At the r2SCAN+rVV10 level, a surface O atom (bonded to H and Ti, and to Al of the adsorbate; donating an H bond to O; level with the adsorbate-free surface's top heavy atom) beside the adsorbed product of the step O-H* + AlCl3 → O-AlCl2* + HCl on surface-hydroxylated anatase TiO2(001) (4.7 OH_t/nm²) (adsorbed at an areal density of 0.78/nm²) (remark: the real surface's full reconstruction is left out; the product may have lower forms) shows an oxygen–hydrogen bond length of 0.99 Å, an oxygen–titanium bond length of 1.97 Å, an O–Al bond length to the adsorbate of 1.81 Å and a H···acceptor distance of the hydrogen bond donated to O of 1.87 Å.
According to r2SCAN+rVV10, an O atom (bonded to H and P; donating an H bond to O; one of 2 alike) of intact adsorbed BuPO3H2 on Ru(0001), with a quarter layer of O in hcp hollows (2×2) (coverage 0.57 per nm²) has an oxygen–hydrogen bond length of 0.99 Å, an oxygen–phosphorus bond length of 1.56 Å, a H···acceptor distance of the hydrogen bond donated to O of 1.66 Å and a height above the topmost non-hydrogen atom of the adsorbate-free surface of 2.3 Å.
According to r2SCAN+rVV10, a surface O atom (bonded to H and Zn, and to Ga of the adsorbate; donating an H bond to O; 0.6 Å above the adsorbate-free surface's top heavy atom; one of 2 alike) beside reacted GaEt3 (split into C4H10Ga (on O) and C2H5 (on Zn)) on (0001)-oriented wurtzite-phase ZnO, surface-hydroxylated to 5.6 bridging OH groups/nm² (adsorbed at an areal density of 0.92/nm²) (remark: the slab has an unscreened polarization field; other products may be lower) has an oxygen–hydrogen bond length of 0.97 Å, an oxygen–zinc bond length of 1.96 Å, an O–Ga bond length to the adsorbate of 1.93 Å and a H···acceptor distance of the hydrogen bond donated to O of 2.16 Å.
According to r2SCAN+rVV10, a surface O atom (bonded to H and 2 Zr; accepting an H bond from O, donating an H bond to O; 0.2 Å below the adsorbate-free surface's top heavy atom) beside reacted acetylacetone (enol) (split into C5H7O2 (on Zr) and H (on O)) on hydroxylated monoclinic ZrO2(001), with 7.5 bridging OH per nm² (coverage 0.93 per nm²) (remark: other products may be lower) has an oxygen–hydrogen bond length of 1.01 Å, a shortest O–Zr bond length of 2.14 Å, a longest O–Zr bond length of 2.15 Å, an accepted H-bond length (H···acceptor, O donor) of 1.76 Å and a H···acceptor distance of the hydrogen bond donated to O of 1.60 Å.
At the r2SCAN+rVV10 level, a surface O atom (bonded to H and 2 Ga; level with the adsorbate-free surface's top heavy atom) beside reacted H2 (split into H (on Ga) and H (on O)) on pristine β-Ga2O3(010) (adsorbed at an areal density of 0.73/nm²) (remark: the surface is metastable, as it has a lower form; other products may be lower) shows an oxygen–hydrogen bond length of 0.97 Å, a shortest O–Ga bond length of 1.82 Å and a longest O–Ga bond length of 2.03 Å.
According to r2SCAN+rVV10, a surface O atom (bonded to H and 3 Y; 0.6 Å below the adsorbate-free surface's top heavy atom) beside reacted acetic acid (split into C2H3O2 (on Y) and H (on O)) on hydroxylated (111) surface of bixbyite-type Y2O3 with a bridging OH coverage of 3.1 nm⁻² (adsorbed at an areal density of 0.52/nm²) (remark: other products may be lower) has an oxygen–hydrogen bond length of 0.96 Å, a shortest O–Y bond length of 2.35 Å and a longest O–Y bond length of 2.48 Å.
According to r2SCAN+rVV10, an O atom (in H3OSi; bonded to H and Si, and to Hf of the surface) of the adsorbed product of the step O-SiH2(NEt2)* + H2O → O-SiH2(OH)* + HNEt2 (earlier: SiH2(NEt2)2 binds at O-H and loses NEt2 as HNEt2) on hydroxylated m-HfO2(-111) with terminal and bridging OH coverages of 2.3 and 2.3 nm⁻² (adsorbed at an areal density of 0.76/nm²) (remark: the product may have lower forms) has an oxygen–hydrogen bond length of 0.96 Å, an oxygen–silicon bond length of 1.75 Å, a bond length between adsorbate O and surface Hf of 2.23 Å and a height above the topmost non-hydrogen atom of the adsorbate-free surface of 0.3 Å.
According to r2SCAN+rVV10, a surface O atom (bonded to H and 2 Mo; donating an H bond to O; 0.5 Å above the adsorbate-free surface's top heavy atom) beside reacted 2,2,6,6-tetramethyl-3,5-heptanedione (enol) (split into C11H19O2 (on Mo) and H (on O)) on Mo(110) with half a monolayer of O adsorbed at three-fold hollows in a (2×1) pattern (adsorbed at an areal density of 0.55/nm²) (remark: other products may be lower) has an oxygen–hydrogen bond length of 0.97 Å, a shortest O–Mo bond length of 2.09 Å, a longest O–Mo bond length of 2.13 Å and a H···acceptor distance of the hydrogen bond donated to O of 2.12 Å.
At the r2SCAN+rVV10 level, a surface O atom (bonded to H and 2 Al, and to Ti of the adsorbate; donating an H bond to O; 0.2 Å above the adsorbate-free surface's top heavy atom) beside intact adsorbed Ti(OEt)4 on hydroxylated α-Al2O3(0001) (15.3 bridging OH/nm²) (adsorbed at an areal density of 0.73/nm²) shows an oxygen–hydrogen bond length of 0.98 Å, a shortest O–Al bond length of 1.89 Å, a longest O–Al bond length of 2.18 Å, an O–Ti bond length to the adsorbate of 2.25 Å and a H···acceptor distance of the hydrogen bond donated to O of 1.92 Å.
According to r2SCAN+rVV10, a surface O atom (bonded to H and Si, and to Al of the adsorbate; donating an H bond to O; level with the adsorbate-free surface's top heavy atom) beside intact adsorbed Al(NMe2)3 on Si(100)-(2×1):H,OH with one of each on every dimer and all OH along the same edge of the row (adsorbed at an areal density of 0.85/nm²) (remark: the surface is metastable, as it has a lower form; at best metastable, as a reacted form is lower) has an oxygen–hydrogen bond length of 0.98 Å, an oxygen–silicon bond length of 1.73 Å, an O–Al bond length to the adsorbate of 1.93 Å and a H···acceptor distance of the hydrogen bond donated to O of 2.16 Å.
According to r2SCAN+rVV10, an O atom (bonded to H and C, and to Si of the surface) of intact adsorbed MeOH on bare 4H-SiC(11-20) (coverage 0.93 per nm²) (remark: at best metastable, as a reacted form is lower) has an oxygen–hydrogen bond length of 1.03 Å, an oxygen–carbon bond length of 1.45 Å, a bond length between adsorbate O and surface Si of 1.81 Å and a height above the topmost non-hydrogen atom of the adsorbate-free surface of 1.3 Å.
According to r2SCAN+rVV10, an O atom (in C8H20N2OTa; bonded to H and Ta; accepting an H bond from O) of the adsorbed product of the step O-Ta(NtBu)(NEt2)2* + H2O → O-Ta(NtBu)(NEt2)(OH)* + HNEt2 (earlier: Ta(NtBu)(NEt2)3 binds at O-H and loses NEt2 as HNEt2) on hydroxylated (0001) slab of hexagonal La2O3 (OH coverage: 10.0 nm⁻²) (adsorbed at an areal density of 0.83/nm²) (remark: one of several forms of this termination; the surface is metastable, as it has a lower form; the product may have lower forms) has an oxygen–hydrogen bond length of 0.96 Å, an oxygen–tantalum bond length of 2.02 Å, an accepted H-bond length (H···acceptor, O donor) of 2.14 Å and a height above the topmost non-hydrogen atom of the adsorbate-free surface of 1.8 Å.